Calculated properties

Compound  Symmetry  System  Method  Remark  Result
monoclinic ZrO2  P21/c  Ga on Zr's site next to Ga on Zr's site, charge -1, spin 1/2, about C1 symmetry, nucleus: Zr with 7 O at 2.03 to 2.29 Å, 2.2 Å from the atom with the most spin  HSE  this charge is never the stable one  ⁹¹Zr nuclear quadrupole coupling constant (NQCC) 31.9 MHz; η<sub>EFG</sub> 0.39; Voronoi spin population of the atom -0.007 electrons; N<sub>s</sub>↑ − N<sub>s</sub>↓ in the atom's PAW sphere -0.001 electrons; N<sub>d</sub>↑ − N<sub>d</sub>↓ in the atom's PAW sphere -0.007 electrons
wurtzite aluminum nitride  P6<sub>3</sub>mc, #186  Ti substituting for Al complexed with Zr substituting for Al, charge +1, spin 1/2, about Cs symmetry, nucleus: Zr with 5 N at 2.03 to 2.87 Å, part of the defect, 3.12 Å from the atom with the most spin  DD-PBE0 on HSE06 geometries  not checked against measurements  ⁹¹Zr nuclear quadrupole coupling constant (NQCC) -21.2 MHz
HfZrO<sub>4</sub> (HZO)  Pc, #7  N substituting for O complexed with N substituting for O, polar orthorhombic phase, Hf and Zr in alternate (001) planes, charge -1, spin 1/2, on the O site with 2 Hf and 1 Zr at a mean 2.11 Å and the O site with 2 Hf and 2 Zr at a mean 2.19 Å, about C1 symmetry, nucleus: Zr with 5 O at 2.06 to 2.29 Å and 2 N at 2.09 to 2.21 Å, 2.21 Å from the atom with the most spin  PBEsol on HSE06 geometries  this charge is never the stable one; the sign means little, as η is near 1  ⁹¹Zr nuclear quadrupole coupling constant (NQCC) 22.3 MHz
zircon (ZrSiO<sub>4</sub>)  -  La substituting for Zr complexed with Y substituting for Zr, charge 0, spin 1, about C1 symmetry, nucleus: Zr with 8 O at 2.05 to 2.30 Å, 2.12 Å from the atom with the most spin  PBEsol on HSE06 geometries  the defect's images may have set the spin's place  ⁹¹Zr nuclear quadrupole coupling constant (NQCC) -24.6 MHz; Voronoi spin population of the atom -0.009 electrons
monoclinic hafnia  P2<sub>1</sub>/c, #14  Lu substituting for Hf complexed with Zr substituting for Hf, charge 0, spin 1/2, about C1 symmetry, nucleus: Zr with 7 O at 2.01 to 2.27 Å, part of the defect, 3.8 Å from the atom with the most spin  PBEsol on HSE06 geometries  -  ⁹¹Zr nuclear quadrupole coupling constant (NQCC) -24.0 MHz; Voronoi spin population of the atom -0.002 electrons